Task: estimate the rev-vdW-DF2//r²SCAN+rVV10 result for the reaction O-H* + AlEt3 → O-AlEt2* + C2H6 (first ligand exchange) on hydroxylated monoclinic HfO2(-111) with 2.3 terminal and 2.3 bridging OH/nm² (1.31 nm² supercell) (remark: not checked against measurements; other bonds change too).
Answer: net reaction energy including product desorption, from separated reactants to separated products -2.81 eV and energy change from separated reactants to products still adsorbed on the surface -2.32 eV

Q: What does RPBE ΔSCF on r²SCAN+rVV10 geometries give for a C atom (bonded to H, C and N, and to Ru of the surface; one of 2 alike) of intact adsorbed pyrrole on clean (110)-oriented RuAl surface (surface concentration Γ = 1.00 nm⁻²) (remark: its lab check passed, but had no case like this)?
A: The C 1s binding energy (referenced to the Fermi level, calibrated to one measured line) is 284.93 eV.

Q: What does rev-vdW-DF2 with HSE06 band edges give for an As-on-Sn substitution in romarchite (OSn) (atoms exchanged with reservoirs of the pure elements) (remark: an unsure finite-size correction; not checked against measurements)?
A: The E_form (EF at midgap) is 1.55 eV and the ground-state defect charge for EF − EV = Eg/2 is 1 e.

Q: What does HSE06 on r²SCAN geometries give for an In atom (neighbours O at 2.15, 2.15, 2.15, 2.16 and 2.17 Å; nearest metal Zn at 2.94 Å; 4.52 Å from the defect) at an O vacancy holding one H (charge 0; as H on metal; the missing O was bonded to 2 In and 1 Zn; nearest metals Zn at 1.8 Å, In at 2.1 Å, In at 2.4 Å, Zn at 2.9 Å and Ga at 3.6 Å) in In-Ga-Zn oxide (amorphous, 2:1:2 metal atomic ratio) (remark: a learned potential made the glass; this form is never the stable one in HSE06)?
A: The integrated s spin density within the atom's PAW sphere is 0.002 electrons, the p-orbital spin population in the atom's PAW sphere is 0.000 electrons and the nd↑ − nd↓ in the atom's PAW sphere is 0.001 electrons.

Task: estimate the HSE06 on r²SCAN+rVV10 geometries result for wz-AlN with a cation-site Sc concentration of 50% ((0001) layer biaxially strained by +2%, one Al24Sc24N48 quasirandom cell, no configurational averaging) (remark: this method missed its lab check).
Answer: calculated band-gap energy (counting any defect levels) 2.70 eV

Task: estimate the r²SCAN+rVV10 result for one W atom on free-standing monolayer 1H-WS2 with O in place of one S of the upper face (where it lands from above).
Answer: net atomic charge of W from Bader analysis 1.05 e, m_Hirshfeld(W) 2.31 μ_B, total spin moment of the cell 4 μ_B, d_min(W–O) 1.87 Å, d_min(W–S) 2.43 Å and shortest W-W distance 2.51 Å

Q: What does HSE06 give for C on Si's site next to interstitial H in diamond cubic Si in Fd-3m (net spin 1 μB at charge 0 and 0 μB at charge -1) (remark: such values missed their lab check)?
A: The Franck–Condon energy EFC in final charge state 0, from the ground-state geometry of initial charge state -1 is 0.11 eV, the Huang–Rhys factor on the q = 0 potential energy surface, starting from the q = -1 structure is 5.1, the 1D effective phonon energy ħΩ, charge 0, 0/-1 CCD is 22 meV, the Franck–Condon energy EFC in final charge state -1, from the ground-state geometry of initial charge state 0 is 0.07 eV, the Huang–Rhys factor on the q = -1 potential energy surface, starting from the q = 0 structure is 3.7 and the 1D effective phonon energy ħΩ, charge -1, 0/-1 CCD is 19 meV.

Q: What does r²SCAN+rVV10 give for Ni_1 on Ag(111) (without surface reaction) (remark: this method missed its lab check)?
A: The adatom adsorption energy vs. free atom, sign chosen so that positive means bound is 2.61 eV.

Q: What does PBEsol ΔSCF on HSE06 geometries give for an O atom (bonded to 1 H at 0.96 Å, 1 Zn at 2.14 Å and 2 Hf at 2.15 to 2.76 Å; bonded to the added H; 1.0 Å into the amorphous HfO2 from the interface) at interstitial H (charge +1; 0.2 Å into the amorphous HfO2 from the interface) in a stack of amorphous HfO2 on amorphous In3GaZn2O8 (remark: atoms' shifts narrowly missed their lab check; one small model of the interface)?
A: The O 1s chemical shift relative to the same atom in the absence of the defect is 2.21 eV, the O 1s core-level shift in the initial-state approximation, with respect to the same atom in the absence of the defect is 1.47 eV and the final-state contribution to the O 1s core-level shift relative to the same atom without the defect is 0.74 eV.

Task: estimate the ωB97M-V//r²SCAN+rVV10 result for the reaction O-H* + Si2Cl6 → O-Si(SiCl3)Cl2* + HCl (first ligand exchange; SiCl3 = trichlorosilyl) on bixbyite-structure In2O3(111) surface hydroxylated with 3.4 bridge-bonded OH per nm² (1.78 nm² supercell) (remark: not checked against measurements).
Answer: E_ads of the unreacted molecule (negative = bound) -1.68 eV and energy of the separated products relative to the separated reactants, at the best site found -1.35 eV

Task: estimate the LC-ωPBE-D3(BJ)/SMD//B3LYP-D4 result for the aqueous cleavage of the In-N bond of [In(OH)3-NH2]⁻ (a cluster model of InN in an alkali) by HF with H3O⁺ (pathway with the new ligand coordinating to the metal first, 3 additional explicit waters, preformed etchant complex at 1 mol/L) (remark: this method missed its lab check; the change with temperature is unreliable; the metal has fewer neighbors than in many solids, so may react far more easily than its film; the metal may hold too few waters; ωB97M-V's barriers on metals are below measured ones).
Answer: per-bond log10 TST rate (rate in s⁻¹) for 1 M preassociated etchant at T = 80 °C 5.5

Q: What does CCSD(T)//ωB97X-D3(BJ) give for the gas-phase dissociation GeOF → GeO + F (remark: not checked against measurements)?
A: The bond dissociation energy at 0 K is 2.47 eV.